First-principles data

CeTc2 (space group Fd-3m, #227) / PBE / net magnetic moment: 0.0 μB/atom
rhodium vanadate (space group Pnma, #62) / LDA / net magnetic moment: 0.0 μB/atom
NbTcO6 (space group R3, #146) / r2SCAN+rVV10 / net magnetic moment: 0.0 μB/atom
Rh6PbP4 (space group P-6m2) / PBE / net magnetic moment: 0.0 μB/atom